DFT results

We ran DFT-r2SCAN on Zr2Nb2C3 (space group R-3m) and found that its magnetic moment per atom is 0.00 μB per atom.

When beta-NaFeO2-type MgSiN2 is calculated with DD-RSH-CAM, the calculated electronic band gap from the dielectric-dependent range-separated hybrid DD-RSH-CAM is 6.49 eV. In the lab, it shows a band gap of 5.6 eV (X-ray emission and absorption).

We ran DFT-r2SCAN on α-ZrSi (space group Pnma) and found that its enthalpy of formation is -0.98 eV per atom. Experiment gives ZrSi (Pnma) a formation enthalpy of -37 kcal/mol (FeB type, 298 K).

We ran DFT-r2SCAN on NaMgAs(0 0 1) surface (space group P4/nmm, tetragonal) and found that its E_vac − E_VBM is 3.07 eV.

When Rb2FeO4(0 0 1) surface (space group Pnma, orthorhombic) is calculated with DFT-r2SCAN, the E_vac − E_VBM is 4.49 eV.

We ran r²SCAN+rVV10 on La9Bi5O5 (space group P4/n) and found that its magnetic moment per atom is 0.00 μB per atom.

We ran DFT-HSE06 on ZnScGaO4 (space group R3m, rhombohedral) and found that its calculated smallest direct gap is 4.21 eV, its density ρ is 5.13 g cm⁻³ and its decomposition energy ΔEd (compound minus competing phases) is 34 meV/atom.

We ran r²SCAN+rVV10 on CdSbP (space group Pna21, orthorhombic) and found that its bulk modulus is 49 GPa.